Within r2SCAN+rVV10, CsZnP in P4/nmm is found to have an atomic volume of 26 Å³ per atom.